a-InGaZnO4, O atom (bonded to 2 In, 1 Ga and 1 Zn at 2.02 to 2.27 Å), quenched structure 7, no defects by LAK on r²SCAN geometries (remark: such values missed their lab check; a learned potential made the glass) -> quadrupole coupling C_Q of ¹⁷O 2.66 MHz